Computed values

Q: What does DFT-r2SCAN give for a substrate-free layer, 1.22 nm thick, parallel to the (100) plane of AlPt in #198 (ordered adsorption of 4.2 F atoms per nm² on the upper surface of a film 10 atomic layers thick, both surfaces ending in Al/Pt and cut 0.92 Å above the next Al/Pt layer, current flow at 300 K along the in-plane <100> direction that conducts less) (remark: not checked against measurements)?
A: The G_ball/W is 4.21 G₀/nm, the ballistic conductance per unit area is 0.267 ×10¹⁵ S/m², the ratio of ballistic conductance per cross-sectional area to that of the bulk is 1.32, the conductivity normalised by its bulk value at the same constant τ is 1.08 and the G_bal/G_bal,clean along the same crystal direction is 0.842.

Task: estimate the r2SCAN on HSE06 geometries result for Ti-site Ir (Ir_Ti) in rutile (titania) (charge +3, spin 1, about D2h symmetry, nucleus: Ti with 6 O at 1.91 to 2.09 Å, 3.65 Å from the atom with the most spin, mean of 4 alike) (remark: the ground state is unsure).
Answer: net unpaired spin inside the atomic Voronoi polyhedron 0.001 electrons

Task: estimate the LAK on r2SCAN geometries result for an H atom (neighbours Ga at 1.61 Å (which has 3 O), Ga at 1.91 Å (4 O); nearest O at 2.31 and 2.47 Å) at an O vacancy with one H 4.1 Å away (charge 0; as H on metal; the missing O was bonded to 1 In and 2 Ga; the metals nearest to the vacant site are In at 1.7 Å, Ga at 2.3 Å, Zn at 2.3 Å, Zn at 3.8 Å and Ga at 3.8 Å) in low-density amorphous InGaZnO4 (4.75 g/cm³) (remark: a learned potential made the glass; this form is never the stable one in HSE06).
Answer: s-orbital spin population in the atom's PAW sphere 0.003 electrons

Q: What does DFT-r2SCAN give for a Zn atom (with a share of the trapped electrons; neighbours O at 2.00, 2.09 and 2.14 Å; nearest metal Zn at 2.47 Å; 1.85 Å from the defect) at an O vacancy holding one H (charge -1; as H on metal; the missing O was bonded to 1 In and 3 Zn; nearest metals Zn at 1.5 Å, Zn at 1.9 Å, In at 2.2 Å, Zn at 2.7 Å and Zn at 2.9 Å) in amorphous In-Zn oxide (In:Zn = 1:3) (remark: not checked against measurements; a learned potential made the glass; it may ionize in a larger cell; metals trap two of the electrons, and in HSE06 such forms are almost never as stable as charge +1; without the cell's charged background, about 0.2 eV higher per unit of positive charge; with the core hole its sign may differ)?
A: The initial-state zinc 1s core-electron binding energy minus its mean value in the film without defects is 0.88 eV and the initial-state contribution to the Zn 1s binding energy shift, referenced to the same atom with no defect present is 0.36 eV.

Q: What does CCSD(T) with measured sublimation enthalpies give for the reaction Cu(P(CH3)3)Cp(g) + 1/2 HCHO(g) → Cu(s) + CpH(g) + P(CH3)3(g) + 1/2 CO(g)?
A: The ΔH_rxn(298 K) is 0.25 eV.

Q: What does PBEsol ΔSCF on HSE06 geometries give for an In atom (bonded to 3 O at 2.04 to 2.13 Å and 1 N at 2.31 Å; bonded to the added N; 5.9 Å into the amorphous InGa3Zn2O8 from the other interface) at an O vacancy with added N (charge +1; 6.7 Å into the amorphous InGa3Zn2O8 from the interface) in a stack of a-HfO2/a-InGa3Zn2O8 stack (remark: atoms' shifts narrowly missed their lab check; one small model of the interface; includes a wider rearrangement of the stack)?
A: The EB(In 3d, with defect) − EB(In 3d, same atom without defect) is 0.05 eV, the In 3d chemical shift due to initial-state effects, relative to the same atom in the defect-free system is 0.15 eV and the final-state contribution to the In 3d core-level shift relative to the same atom without the defect is -0.10 eV.

Q: What does r2SCAN ΔSCF give for a Ga atom (with a share of the trapped electrons; neighbours O at 1.85, 1.87 and 1.96 Å; nearest metal In at 2.70 Å; 1.87 Å from the defect) at an O vacancy holding one H (charge -1; as H on metal; the missing O was bonded to 3 In and 1 Ga; nearest metals In at 1.8 Å, Ga at 1.9 Å, In at 2.4 Å, In at 2.8 Å and In at 3.4 Å) in amorphous phase of In-Ga-Zn-O with 10:1:1 cation stoichiometry (remark: not checked against measurements; a learned potential made the glass; it may ionize in a larger cell; metals trap two of the electrons, and in HSE06 such forms are almost never as stable as charge +1; without the cell's charged background, about 0.2 eV higher per unit of positive charge)?
A: The ΔEB(Ga 2p) with respect to the pristine-film Ga average is -0.55 eV.

Q: What does DFT-HSE06 give for an O vacancy with added NH near the interface of amorphous HfO2 on amorphous In2O3 (5.4 Å into the amorphous HfO2 from interface 1) (remark: one site in one model; the passivant doesn't stay bonded at the defect; includes a wider rearrangement of the stack; an unsure charge correction; its depth differs with its charge; this method missed its lab check)?
A: The trap energy ET − EV for the +6/+4 transition, with respect to the a-In2O3 valence band is 1.59 eV, the trap energy ET − EV for the +6/0 transition, with respect to the a-In2O3 valence band is 1.51 eV and the trap energy ET − EV for the +4/0 transition, with respect to the a-In2O3 valence band is 1.46 eV.

Q: What does r2SCAN on r2SCAN+rVV10 geometries give for reacted acetylacetone (enol) (turned into C6H11O2 (with CH3 from the slab, on Si)) on a-SiO2 terminated by OSi(CH3)3 (2.1 nm⁻²) and OH (2.1 nm⁻²) (areal coverage of 0.69 per square nanometer) (remark: one small patch, and a learned potential made the glass; the surface is metastable, as it has a lower form; other products may be lower)?
A: The ΔVL on adsorption with respect to the adsorbate-free substrate is 0.16 eV.

Q: What does binary-encounter-Bethe (BEB) theory on G0W0 levels//ωB97X-D3(BJ) give for gaseous BCpCl2 (name: dichloro(cyclopentadienyl)borane) (remark: not checked against measurements)?
A: The Maxwellian EII rate coefficient at kT_e = 2 eV is 5.2e-16 m³/s, the Maxwellian EII rate coefficient at kT_e = 3 eV is 4.2e-15 m³/s, the Maxwellian EII rate coefficient at kT_e = 5 eV is 2.7e-14 m³/s and the Maxwellian EII rate coefficient at kT_e = 10 eV is 1.4e-13 m³/s.

Task: estimate the TASK result for C on Si's site near the interface of nitrided SiO2 on the polar faces of 4H-SiC (0.9 Å into the amorphous SiO2 from interface 2, the C face, (000-1), of 4H-SiC against nitrided SiO2, at a site bonded to 1 C + 3 O) (remark: one site in one model; one charge is only metastable; includes a wider rearrangement of the stack; its depth differs with its charge; the same calculation in HSE06 missed its lab check).
Answer: (+1/0) charge transition level above the VBM of 4H-SiC -1.35 eV, (0/-1) charge transition level above the VBM of 4H-SiC 4.59 eV and (0/-2) charge transition level above the VBM of 4H-SiC 3.07 eV

Task: estimate the r2SCAN with half a core hole result for an O atom (neighbours Zn at 1.90 Å (which has 4 O), In at 2.05 Å (5 O), In at 2.13 Å (5 O), Zn at 2.46 Å (5 O)) in amorphous InZnO_x (In/Zn = 2/1) (no defects, quench #8, broadening = 1 eV, energy calibrated to expt. ZnO peak) (remark: not checked against measurements; a learned potential made the glass).
Answer: absolute height of the 1st of 2 peaks in the oxygen K-edge absorption spectrum 0.91 Mb and O K-edge XANES peak height (absolute cross section, 2nd of 2 peaks) 0.95 Mb

Task: estimate the r2SCAN with half a core hole result for an O atom (neighbours Ga at 1.83 Å (which has 4 O), Ga at 1.93 Å (4 O), Ga at 1.97 Å (4 O); 2.11 Å from the defect) at an O vacancy (charge +2; the missing O was bonded to 2 Ga and 1 Zn; nearest metals Ga at 1.8 Å, Zn at 2.5 Å, Ga at 2.6 Å, Ga at 2.7 Å and Ga at 3.4 Å) in amorphous Ga-Zn oxide (Ga:Zn = 1:1) (remark: such values missed their lab check; a learned potential made the glass; includes a lasting rearrangement of the glass).
Answer: change in oxygen K-edge X-ray absorption onset energy from that of the same atom without the defect 0.33 eV and O K-edge XAS centroid shift vs. the same atom in the defect-free structure 0.08 eV

Q: What does LDA on r2SCAN+rVV10 geometries give for a shorted capacitor of tetragonal (P4mm) PbTiO3 (001) on SrO-ended SrRuO3(001) and under Pd(001) (17 cation planes thick, ending in TiO2, cubic perovskite SrRuO3 and fcc Pd strained to fit the film, abrupt single-domain model, at the top electrode) (remark: the same calculation in r2SCAN+rVV10 missed its lab check; sensitive to spin; a band edge is near the Fermi level in r2SCAN+rVV10, so carriers may spill into the film; carriers spilled into the film in r2SCAN+rVV10, so barriers and fields reflect a pinned band edge, not the interface; includes any change in the interface's bonding)?
A: The ferroelectric modulation of the electron barrier height (polarisation away from minus towards the electrode) is 0.83 eV.

Task: estimate the DFT-r2SCAN result for W diffusion along the coincidence interface of Mo(110) with β-Si3N4(0001) (matched at 15:2 surface cells, rotated by 19.5°, Si3N4 strained by 3.6% and 1.5%) (remark: this method missed its lab check; an idealized interface).
Answer: relative stability of substitutional W (energy above the lowest-energy W state there) 0.00 eV, energy of the W–vacancy complex on Mo sites above the most stable W configuration there 0.91 eV and W interstitial(cy) energy relative to the W ground-state configuration there 0.92 eV

Q: What does DFT-r2SCAN give for a Ge vacancy near the heterointerface of Si0.5Ge0.5 coherently grown on Si(001) (EF at the VBM of Si0.5Ge0.5, vs. Ge, 7.7 Å into the Si0.5Ge0.5 from interface 1, site bonded to 3 Ge + 1 Si) (remark: one site in one model; not checked against measurements)?
A: The defect formation energy E_f for q = +1 is 3.20 eV.